Simulation summary

According to DFT (LDA), Pb4S3SnTe2 (space group I4mm) (remark: doubtful: the gap is so narrow that the bands may be crossed or inverted) has a theoretical direct band gap of 0.106 eV. At the DFT-PBE level, BaCrSb2 (space group I4/mmm) (at 4 GPa) shows a D(E) averaged from about 0.2 eV below to about 0.2 eV above EF of 0.709 states/eV per atom and a max. atomic spin moment ms of 3.115 μB. At the TPSS level, HfSi3C4 (space group P3m1) (remark: doubtful: it includes the strain energy of another functional's geometry) shows a formation enthalpy of -0.20 eV atom⁻¹. At the revTPSS level, HfZr2MoC2N2 (space group Cm) (+2.25% biaxial strain in the (001) plane) shows a D(E) averaged from about 0.2 eV below to about 0.2 eV above EF of 0.479 states/eV per atom.